DFT results

We ran r2SCAN+D4 on BrCTh (space group C2/m, no. 12) and found that its net magnetic moment μ is 0.0 Bohr magnetons per atom.
When intermetallic Y3In5 (space group Cmcm, no. 63) is calculated with DFT (PBE), the net magnetic moment μ is 0.0 Bohr magnetons per atom.
When pyrochlore calcium pyroantimonate is calculated with r2SCAN meta-GGA, the net magnetic moment μ is 0.0 Bohr magnetons per atom.
When Ba3PH3 (space group R-3c) is calculated with r2SCAN meta-GGA, the net magnetic moment μ is 0.0 Bohr magnetons per atom.
When Y2Si4CN6 (space group P63) is calculated with r2SCAN meta-GGA, the net magnetic moment μ is 0.0 Bohr magnetons per atom.
When intermetallic Li2CaCu3 (space group P6/mmm, no. 191) is calculated with r2SCAN meta-GGA, the net magnetic moment μ is 0.0 Bohr magnetons per atom.
When ClF5LiSb (space group P1, no. 1) is calculated with r2SCAN+rVV10, the net magnetic moment μ is 0.0 Bohr magnetons per atom.
When D023 zirconium trialuminide is calculated with r2SCAN meta-GGA, the net magnetic moment μ is 0.0 Bohr magnetons per atom.
When intermetallic ZnAl (space group R-3m, no. 166) is calculated with r2SCAN meta-GGA, the net magnetic moment μ is 0.0 Bohr magnetons per atom.
We ran r2SCAN+rVV10 on chromium(II) chloride (CrCl2) (space group C2/m, no. 12) and found that its net magnetic moment μ is 0.0 Bohr magnetons per atom.
When thallium(I) arsenate (Tl3AsO4) (space group P63, no. 173) is calculated with r2SCAN meta-GGA, the net magnetic moment μ is 0.0 Bohr magnetons per atom.
When lead metagermanate (PbGeO3) (space group R-3, no. 148) is calculated with r2SCAN+rVV10, the net magnetic moment μ is 0.0 Bohr magnetons per atom.
When Ba2IO4P (space group Pbcm, no. 57) is calculated with r2SCAN meta-GGA, the net magnetic moment μ is 0.0 Bohr magnetons per atom.
When cesium lead iodide (CsPbI3) (space group P4/mmm, no. 123) is calculated with r2SCAN+rVV10, the net magnetic moment μ is 0.0 Bohr magnetons per atom.
When Cd3SiO5 (space group P4/nmm) is calculated with r2SCAN+rVV10, the net magnetic moment μ is 0.0 Bohr magnetons per atom.
When W10ZnC10 (tungsten zinc carbide) (space group P3m1, no. 156) is calculated with r2SCAN meta-GGA, the net magnetic moment μ is 0.0 Bohr magnetons per atom.